Computed values

[r²SCAN, for the best-conducting or the mean polarisation] AlFe4Ge (space group C2/m), wavelength: 633, thickness: 10 (remark: above a zero of ε1 at 1.70 eV that is too damped to count): energy of the lowest plasmon for the best-conducting or the mean polarisation = 19.78 eV
[Boltzmann equation in r²SCAN] Hf3Ba4O10 (space group I4/mmm): share of the lattice thermal conductivity that is tunnelling between modes at 300 K by the Boltzmann equation in r2SCAN = 10.92 %, ratio of the best direction's lattice thermal conductivity to the worst's at 300 K by the Boltzmann equation in r2SCAN = 1.89, lattice thermal conductivity in its worst direction at 300 K by the Boltzmann equation in r2SCAN = 2.83 W/(m K), mean width of the phonons, as a share of their frequency, at 300 K by the Boltzmann equation in r2SCAN = 2.56 %, mean lattice thermal conductivity in r2SCAN at 300 K = 4.51 W/(m K)
[Ziman's formula (on r²SCAN's electron-phonon coupling, with PBEsol's spin-orbit correction)] AuLi8 (space group I4/mmm): rise of the phonon-limited resistivity with temperature at 300 K = 0.377 % per K
[HSE06] ZrPdSn (space group F-43m): theoretical band gap = 0.67 eV